First-principles data

1. Zr7O8N4 (P-1): r2SCAN computed least direct gap slope with log volume 1.67 eV, hydrostatic bulk modulus 183 GPa
2. PdAlIrO6 (P-31c): r2SCAN site moments (Ir) 0.71 μB, site moments (O) 0.15 μB